Simulation summary

LAK on r2SCAN geometries predicts that an In atom (bonded to 5 O; 2.76 Å from the defect) at interstitial H (charge +1; as a hydroxyl; nearest metals In at 2.6 Å, In at 2.6 Å, Zn at 2.8 Å, In at 2.8 Å and Zn at 3.0 Å) in amorphous InGaZnO4 with a low mass density of 4.75 g cm⁻³ (remark: such values missed their lab check, which had only other elements; a learned potential made the glass) has a quadrupole coupling C_Q of ¹¹⁵In of -141 MHz. DFT-r2SCAN predicts that an In atom (bonded to 6 O at 2.10 to 2.29 Å) in amorphous In-Ga-Zn-O (In:Ga:Zn = 10:1:1) (defect-free, melt-quenched sample 4) (remark: such values missed their lab check, which had only other elements; a learned potential made the glass) has a quadrupole coupling C_Q of ¹¹⁵In of -141 MHz and a field-gradient asymmetry η of 0.43.